{"formula": "zinc blende gallium(III) antimonide", "sg": "No. 216", "case": "Er-on-Ga substitution, neutral, Er relaxed off-center, resembling a vacancy-interstitial pair", "xc": "r²SCAN", "d(Er–Sb) for the 7th closest Sb atom among the neighbours of Er and of its initial site [Å]": 4.58, "radial force constant for the 7th shortest Er–Sb contact (counting Sb atoms neighbouring Er or its unrelaxed site) [eV/Å²]": 0.1}